Simulation summary

crystal	space group	theory	volume [Å³/atom]
Sr2FeO3	Immm	r2SCAN+U	15.0